DFT results

According to DFT-PBE, NaSn₃ (space group Pm-3m) (uniaxially strained by +1.2% along [001]) (remark: doubtful) has an average Fermi velocity of 7.054 10⁵ m/s.
At the MACE-MPA-0 (machine-learned potential) level, Sc₅FeSb₃ (space group P6₃/mcm) shows a B_0 of 65 GPa.
At the DFT (r2SCAN) level, Au₃CuSn₄ (space group C2/m) ((001) plane strained biaxially by +2%, remaining dimensions unchanged) shows a mean NN distance of 2.762 Å, a minimum first-shell distance around Au of 2.645 Å and a maximum first-shell Au–neighbour separation r_max of 2.977 Å.
At the SevenNet-0 (machine-learned potential) level, Sn₂Sb₂Se₅ (space group Cm) ([100] axis strained by -3%, remaining dimensions unchanged) shows a strain energy per atom of 3.394 meV per atom and a uniaxial stress (+ tensile, − compressive) of -1.303 GPa.
At the GFN1-xTB (tight binding) level, Ru₃IrO₈ (space group C2/m) (+1.5% equibiaxial strain in (001)) shows a strain energy per atom of 3.479 meV per atom and a mean in-plane normal stress in the tension-positive convention of 3.426 GPa.
At the DFT (LDA) level, ordered VTa₀.₅Nb₀.₅O₄ (space group C2/m) ((100) plane strained biaxially by +3%, remaining dimensions unchanged) shows a total magnetic moment per atom of 0.31 μB per atom.
According to DFT (r2SCAN), ordered HgS₀.₅Te₀.₅ (space group P4/mmm) has an electronic DOS in a window of about ±0.2 eV centered on the Fermi energy of 0.437 states/eV per atom and an average Fermi velocity of 6.546 10⁵ m/s.
At the DFT (r2SCAN) level, a two-dimensional crystal of TiSiTe (remark: without LO-TO splitting) shows a maximum zone-center phonon frequency (no LO-TO splitting) of 362 cm-1.